DFT results

At the DFT-r2SCAN level, the (010) surface of Mg2B [C2/m] (9.4 Å film) shows a calculated bandgap energy of 0.00 eV.